Computed values

InS (F-43m)
functional: HSE06+D3(BJ)
remark: doubtful: it includes the strain energy of another functional's geometry
energy relative to the R-3m phase: 445.5 meV atom⁻¹

MnHgCdMgO4 (Cm)
functional: hybrid DFT (HSE06)
remark: not the ground state
calculated bandgap energy: 0.0 eV

Sm2SbO2 (I4/mmm)
functional: PBEsol+SOC
electronic density of states near the Fermi level (within about 0.2 eV): 3.008 states/eV per atom
largest atomic spin magnetic moment: 5.070 μ_B
maximum on-site orbital magnetic moment (absolute value): 2.103 μ_B

ReW2Ta2 (I4mm)
functional: hybrid DFT (HSE06)
calculated bandgap energy: 0.0 eV